CdCl2-type cadmium bromide [R-3m] / TASK / calculated TASK lowest direct band gap minus fundamental band gap: 0.15 eV
LiTa2S4 [P-3m1] / r²SCAN+rVV10 / formation energy: -1.37 eV per atom
NbReO6 [I4mm], gap: HSE06, wavelength: 589, thickness: 500 / r²SCAN with independent particles and HSE06's gap / spread of the absorption onset energy E_onset between polarisations: 1.25 eV / absorption coefficient at 589 nm: 0.04 per μm / photovoltaic efficiency limit for an absorber thickness of 500 nm: 6.6 % / ion-clamped dielectric constant within the independent-particle approximation (IPA): 6.22
Y2GeI2 [R-3m], temperature: 600, doping: 20 / r²SCAN / calculated signed energy gap E_g including SOC (negative for overlapping bands): 0.26 eV
KTaO3 [Pm-3m] / r²SCAN / G-modulus: 135 GPa / E-modulus: 334 GPa; vs experimental value: shear modulus = 124 GPa, Young's modulus = 316 GPa
TlCl [Pm-3m] / r²SCAN+rVV10 / static dielectric constant ε_0: 39.2; vs experimental value: static permittivity = 32.2 (293 K, at 1 to 100 kHz)
Sc2H2S [P6_3/mmc] / r²SCAN / total magnetic moment per atom: 0.00 μ_B/atom
MgTlAs [F-43m] / r²SCAN+rVV10 / min. optical phonon freq.: 68 cm⁻¹ / highest optical phonon frequency for q → 0 including the nonanalytic term: 222 cm⁻¹